{"compound": "Ga4TeSeS2", "space_group": "P3m1", "method": "SevenNet-l3i5+D3(BJ) (machine-learned potential)", "bulk modulus [GPa]": 28}
{"compound": "BaCaZr2O6", "space_group": "Fm-3m", "method": "DFT (PBEsol)", "bulk modulus [GPa]": 165}
{"compound": "Li2SnWO6", "space_group": "R3", "method": "PET-OMat-S (machine-learned potential)", "bulk modulus [GPa]": 130}
{"compound": "SnSiGe2", "space_group": "P-4m2", "method": "SevenNet-l3i5 (machine-learned potential)", "bulk modulus [GPa]": 66}
{"compound": "ZrSn3Se8", "space_group": "R-3m", "method": "PET-OMAD-S (machine-learned potential)", "bulk modulus [GPa]": 34}
{"compound": "HfW2N3", "space_group": "P-3m1", "method": "MACE-MPA-0 (machine-learned potential)", "remark": "doubtful: it relaxed to a cell whose proportions differ from the given one's by over 8%", "bulk modulus [GPa]": 216}
{"compound": "MgHg2S3", "space_group": "P3m1", "method": "SevenNet-l3i5 (machine-learned potential)", "bulk modulus [GPa]": 48}
{"compound": "fcc Fe", "space_group": "Fm-3m", "method": "SevenNet-l3i5 (machine-learned potential)", "remark": "not the ground state", "bulk modulus [GPa]": 123, "experiment": "bulk modulus 127 GPa (fcc, zero-pressure value from linear pressure fit, synchrotron X-ray diffraction)"}
{"compound": "Sc2NF2Br", "space_group": "P-6m2", "method": "PET-MAD-S 1.6 (machine-learned potential)", "bulk modulus [GPa]": 106}
{"compound": "Ca3PbO", "space_group": "Pm-3m", "system": "in the unit cell of Ba3PbO", "method": "DFT (PBEsol)", "bulk modulus [GPa]": 7}
{"compound": "Mg2AsBr", "space_group": "R3m", "method": "DFT-LDA", "bulk modulus [GPa]": 30}
{"compound": "HgZn5Te6", "space_group": "Pm", "method": "Stillinger-Weber (force field)", "bulk modulus [GPa]": 52}